{"formula": "amorphous InGaZnO4 quenched at 270 K/ps", "case": "O atom (bonded to 2 In and 1 Ga; 3.28 Å from the defect) at an O vacancy (charge +2; the missing O was bonded to 1 In, 1 Ga and 1 Zn; nearest metals In at 1.9 Å, Zn at 2.0 Å, Ga at 2.5 Å, Ga at 3.1 Å and Ga at 3.3 Å)", "xc": "LAK on r2SCAN geometries", "remark": "such values missed their lab check; a learned potential made the glass", "¹⁷O QCC (C_Q) [MHz]": -4.31}
{"formula": "Mo(110), with half a layer of O in threefold hollows (2×1)", "case": "reaction aniline → C6H6N* + H* (by C-H scission, on the surface's metal atoms), 1.12 nm² cell", "xc": "r2SCAN+rVV10", "remark": "not checked against measurements", "reaction energy from the separated reactants to the adsorbed products, with the surface annealed [eV]": -1.18}
{"formula": "the aqueous cleavage of the Si-N bond of Si(NH2)2(OH)-NHSiH3 (a cluster model of silicon nitride) by OH⁻", "case": "1 further explicit water, etchant at 1 mol/L, associative path", "xc": "ωB97M-V/C-PCM//B3LYP-D4", "remark": "this method missed its lab check; with so few waters the separated reactants lie too high, so the etchant seems too reactive; ωB97M-V's Si-N barriers are far below those from measured etch rates", "effective activation Gibbs energy at 25 °C (maximum rise above the lowest preceding minimum, reactants included) [kJ mol⁻¹]": 50.6, "log10 of the per-bond transition state theory rate in s⁻¹ at 25 °C in 1 M etchant": 3.9}
{"formula": "complex of one oxygen vacancy and 2 hydrogen atoms near the a-Al2O3/a-InGa3Zn2O8 interface", "case": "in the amorphous Al2O3, 5.2 Å away from interface 1", "xc": "HSE", "remark": "one site in one model; a lower structure may be missing; the passivant doesn't stay bonded at the defect; not checked against measurements", "total detachment energy of 2 H to free atoms, Fermi level at the valence band edge of amorphous InGa3Zn2O8 [eV]": 10.59, "binding energy against dissociation into 2 free H atoms (positive = bound), at EF = EV + Eg/2 of amorphous InGa3Zn2O8 [eV]": 7.73}
{"formula": "Si-terminated hexagonal MoSi2(10-11) with adsorbed CH3F", "xc": "rev-vdW-DF2", "carbon–hydrogen bond length in the adsorbate [Å]": 1.10, "carbon–fluorine bond length in the adsorbate [Å]": 1.41}
{"formula": "Rh(111) with adsorbed NH3 and no other surface species or termination layer", "case": "molecular adsorbate, areal density 1.01 nm⁻²", "xc": "r2SCAN+rVV10", "remark": "this method missed its lab check", "adsorption energy (negative if bound) [eV]": -1.26}
{"formula": "the gas-phase dissociative ionization e⁻ + SbF4 → SbF3⁺ + F + 2 e⁻", "xc": "r2SCAN-D4//ωB97X-D3(BJ)", "remark": "not checked against measurements", "thermodynamic threshold (T = 0 K) [eV]": 13.69}
{"formula": "β-ZrF4(-111) surface", "case": "reaction Zr* + 4 F* + SiBr4(g) → Zr vacancy + ZrF3Br(g) + SiFBr3(g) at a top Zr atom (originally bonded to 6 F), lateral cell area of 1.80 nm²", "xc": "r2SCAN+rVV10", "remark": "this method missed its lab check on which materials etch", "net reaction energy per atom removed [eV]": 2.37}
{"formula": "inward diffusion of B at the Ru/Si-terminated CsCl-type RuSi(110) surface", "case": "1.4 B atoms/nm², from its most stable site up to 2.15 Å deep to that 2.15 to 4.3 Å deep", "xc": "r2SCAN+rVV10 on rescaled rev-vdW-DF2 geometries", "remark": "not checked against measurements; a host atom moved far off its site", "overall barrier height excluding zero-point energy [eV]": 3.25}
{"formula": "amorphous Ga-Zn oxide (Ga:Zn = 5:1)", "case": "O atom (bonded to 3 Ga; 4.00 Å from the defect) at interstitial H (charge -1; as H on metal; nearest metals Zn at 1.7 Å, Ga at 1.7 Å, Zn at 3.1 Å, Ga at 3.2 Å and Zn at 3.2 Å)", "xc": "HSE06 on r2SCAN geometries", "remark": "such values missed their lab check; a learned potential made the glass; usually not the lowest form at this charge; includes a lasting rearrangement of the glass", "¹⁷O QCC (C_Q) [MHz]": 6.01}
{"formula": "gas-phase fragmentation of SnCl3(O2CH) into separated O2CH⁺ (isomerized) and SnCl3⁻ ions by inelastic electron scattering", "xc": "r2SCAN-D4//ωB97X-D3(BJ)", "remark": "not checked against measurements", "thermodynamic threshold (T = 0 K) [eV]": 7.11}
{"formula": "hydroxylated monoclinic HfO2(-111) with 2.3×10¹⁴ cm⁻² terminal and 2.3×10¹⁴ cm⁻² bridging OH groups", "case": "reaction O-H* + O-Hf(C5H5)(NMe2)2* → (O)2Hf(C5H5)(NMe2)* + HNMe2 (later ligand exchange; following O-H* + HfCp(NMe2)3 → O-Hf(C5H5)(NMe2)2* + HNMe2; the grafted Hf is bonded to two O of the surface), 1.31 nm² slab cell", "xc": "transition-state theory on rev-vdW-DF2//r2SCAN+rVV10", "remark": "r2SCAN+rVV10 missed its lab check on barriers; a higher saddle may lie on the way", "log10 of the rate coefficient for crossing the barrier, in s⁻¹, at 100 °C": 4.3, "log10 of the rate coefficient for crossing the barrier, in s⁻¹, at 200 °C": 6.3, "log10 of the rate coefficient for crossing the barrier, in s⁻¹, at 300 °C": 7.6, "log10 of the rate coefficient for crossing the barrier, in s⁻¹, at 400 °C": 8.5}
{"formula": "bare Ru(0001)", "case": "reaction Hf(NEtMe)4 → Hf(NEtMe)3* + NEtMe* (Hf(NEtMe)4 = tetrakis(ethylmethylamido)hafnium) at a full inhibitor layer of 3-hexyne (bound by hexyne → C6H9* + ½ H2; 3.2 per nm²), less one molecule per cell,, 1.57 nm² cell", "xc": "r2SCAN+rVV10", "remark": "not checked against measurements; a structure isn't fully relaxed; from a constrained structure, not a true saddle", "saddle-point energy relative to the isolated reactants [eV]": 1.46, "barrier height measured from the adsorbed state [eV]": 2.23, "inhibitor-induced shift in transition-state energy (inhibited minus uninhibited surface, each at its best site) [eV]": 4.55}
{"formula": "(100)-oriented Si0.5Ge0.5 with a bare surface (tilted dimers, p(2×2) superstructure)", "case": "C atom (bonded to 3 F and C; one of 2 alike) of intact adsorbed hexafluoroacetylacetone (enol), coverage = 0.82/nm2", "xc": "HSE06 ΔSCF on r2SCAN+rVV10 geometries", "remark": "not checked against measurements; one random arrangement of the alloy; less sure, as electrons probably drifted into a level that the hole pulls down", "ΔBE(C 1s) vs. Hhfac(g) (C bonded to 3 F and C, heavy neighbors at 1.34, 1.34, 1.34, 1.52 Å) [eV]": -2.29}
{"formula": "formation of CuH(CH3O)Cl from CuCl and CH3OH by gas-phase oxidative addition", "xc": "CCSD(T)//ωB97X-D3(BJ)", "remark": "the same calculation in ωB97M-V missed its lab check on activation energies; its basis overbinds saddles with such heavy atoms, so the barrier is probably too low", "ΔH‡ (298 K, triplet path, vs. separated reactants) [kJ mol⁻¹]": 271.6}
{"formula": "amorphous In-Ga-Zn oxide (In:Ga:Zn = 1:1:2)", "case": "Zn atom (bonded to 4 O; 2.74 Å from the defect) at an O vacancy (charge +2; the missing O was bonded to 2 In and 2 Zn; nearest metals Zn at 2.1 Å, In at 2.1 Å, In at 2.5 Å, Zn at 2.7 Å and Zn at 3.3 Å)", "xc": "HSE06 on r2SCAN geometries", "remark": "such values missed their lab check; a learned potential made the glass", "⁶⁷Zn quadrupole coupling constant (C_Q) [MHz]": 25.1}
{"formula": "Si(110) surface with all other sites capped by H", "case": "band of the Si-H stretch of SiH3 bonded to Si (one mode per cell) at the reacting site after the step SiH3Cl(g) → SiH3* + Cl* (at two bonded surface atoms (bare Si and bare Si)), lateral cell size 1.3 nm²", "xc": "GGA-PBEsol", "remark": "the product may have lower forms", "d_avg of the bonds involved in the stretching mode [Å]": 1.495}
{"formula": "wurtzite Al0.67Sc0.33N doped with O (6.25% of anion sites), charge-compensated by cation vacancies (2.08% of cation sites)", "case": "stress-free, Al31Sc16N45O3 SQS supercell, one configuration", "xc": "r2SCAN+rVV10", "remark": "this method missed its lab check", "piezoelectric coupling coefficient kt^2 [%]": 19.8}
{"formula": "ZrN", "sg": "Fm-3m", "case": "free-standing 1.83 nm thick (100) film, 8 atomic layers, 300 K, current along [011]", "xc": "PBEsol on rescaled r2SCAN geometries", "remark": "not checked against measurements", "width-normalized ballistic conductance at ΔEF = -0.2 eV [G₀/nm]": 22.8, "width-normalized ballistic conductance at ΔEF = -0.1 eV [G₀/nm]": 23.5, "width-normalized ballistic conductance at ΔEF = +0.1 eV [G₀/nm]": 24.6, "width-normalized ballistic conductance at ΔEF = +0.2 eV [G₀/nm]": 25.9}
{"formula": "perfect crystal of CsCl-type NiAl", "case": "tensile test along the (111) normal at 0 K with fixed in-plane lattice parameters and no shear, slip prevented by using the smallest cell, tension taken as positive", "xc": "GGA-PBEsol", "normal stress at 18% strain [GPa]": 26.8, "normal stress at 21% strain [GPa]": 27.5, "normal stress at 24% strain [GPa]": 27.9, "normal stress at 25.5% strain [GPa]": 27.9, "normal stress at 26.25% strain [GPa]": 27.9, "normal stress at 27% strain [GPa]": 27.8}
{"formula": "Al(CH3CH(CH2)CH3)2(acac)* dissociation into Al(CH3CH(CH2)CH3)2* and acac* on Al/Co-terminated CoAl(110)", "case": "acac: acetylacetonate", "xc": "harmonic transition-state theory on r2SCAN+rVV10//rev-vdW-DF2", "remark": "the same calculation in rev-vdW-DF2 missed its lab check on barriers; the program warned about an electronic state; DFT didn't follow the whole path; the slab's lower magnetic state isn't used", "log10 k_fwd (s⁻¹) at 200 °C": 2.1, "log10 k_fwd (s⁻¹) at 300 °C": 4.0, "log10 k_fwd (s⁻¹) at 400 °C": 5.3, "log10 kb (s⁻¹ per site, unit coverages) at 300 °C": 2.6, "log10 of the reactive sticking probability at 300 °C": 0.0}
{"formula": "TiO2:Mg,Sb (rutile, 1 Mg_Ti + 2 Sb_Ti in 8 f.u.)", "case": "lowest-energy configuration found, relaxed at zero stress, space group Imm2, ideal rutile axes a ≤ b, single domain, clamped, 0 K", "xc": "DFT-LDA", "remark": "the same calculation in r2SCAN+rVV10 missed its lab check; functionals disagree over twofold along one direction; the cell is polar, so this may be a frozen ferroelectric's response; undoped rutile TiO2 comes out much too soft", "lowest eigenvalue of ε(0)": 31.6, "middle principal value of the diagonalised static permittivity tensor": 60.4, "highest principal value of the static permittivity tensor": 144}
{"formula": "Si–H bond cleavage in Si(OH)F2-H by HF2⁻ in aqueous solution", "case": "microsolvated by 3 extra waters, 1 mol/L etchant, associative route", "xc": "ωB97M-V/SMD//B3LYP-D4", "remark": "this method missed its lab check", "Gibbs energy of activation at 25 °C taken as the largest increase from the reactants or any preceding minimum on or off the reaction path [kJ mol⁻¹]": 57.7, "log10 of the per-bond transition state theory rate in s⁻¹ at 25 °C in 1 M etchant": 2.7, "base-10 logarithm of the second-order rate constant per bond in L/(mol·s) from the Eyring equation at 25 °C and infinite dilution": 5.9}
{"formula": "loss of one H atom from adsorbed CH2C(CH)CH2 to the surface, forming CH2C(C)CH2* and H*, on Al-terminated RuAl(100)", "xc": "RPBE//rev-vdW-DF2", "remark": "not checked against measurements", "ΔE_rxn (species adsorbed separately) [eV]": 0.51}